crystal	symmetry	system	method	computed Eg [eV]
monoclinic HfTaZrSi6	P2, monoclinic	lattice fixed to that of HfTaVSi6	r²SCAN	0.00